Computed values

MS1 predicts that Pd₄Nb (space group I4/m, tetragonal) has a formation energy of -0.41 eV per atom.

hybrid DFT (HSE06) predicts that PtSrAs₂ (space group P2/m, monoclinic) has a formation energy of -0.96 eV per atom.

OFR2 gives In2Al2AsSb3 (space group R3m) (remark: doubtful: it includes the strain energy of another functional's geometry) a formation energy of -0.23 eV per atom.

WC predicts that PtLi₅ (space group P4/mmm, tetragonal) has a formation energy of -0.20 eV per atom.